At the DFT-PBEsol level, an ordered In0.2Ga0.4Al0.4P(010) slab (space group Cm) (slab thickness = 5.9 Å) shows an electron affinity (EA) of 5.05 eV. At the DFT-r2SCAN level, Bi substituting for Si (site 4 of 7) in Si7C3 (space group Cm) (1 in 21) shows a ΔE_sub of 2.09 eV. At the HSE12s level, the (110) surface of Mg4MnPd5 (space group P4/mmm) (4.3 Å film) (remark: not the ground state) shows a spin polarisation of the electronic states near the Fermi level of -6.07 % and a maximum spin magnetic moment on a single atom of 4.633 μB. According to HSEsol, a Br_S center (3-fold site) in TlCuHfS3 (space group Cmcm) (on 1 of 18 sublattice sites) has a calculated HOMO-LUMO energy gap ΔEHL of 0.000 eV. According to AM05, a Bi_In center in InGaZnO4 (space group R3m) (on 1 of 4 sublattice sites) (remark: doubtful: it includes the strain energy of another functional's geometry) has a ΔE_sub of 1.57 eV. According to PBEsol+DMFT, ordered FeCu2Al0.5In3.5 (space group C2) has a max. long-lived d moment (PM state) of 1.636 μB, a largest instantaneous d-shell magnetic moment of 2.149 μB and a quasiparticle mass enhancement of 3.703. At the DFT-HSE06 level, a La3Ni2N3P2(100) slab (space group I4/mmm) (slab thickness = 3.8 Å) (remark: doubtful: it includes the strain energy of another functional's geometry) shows a specific surface energy of 1.13 J m⁻². According to r2SCAN+D3(BJ), a 2D sheet of PdSeS (space group P3m1) (number of layers: 3) has a cleaving energy of 0.65 J m⁻².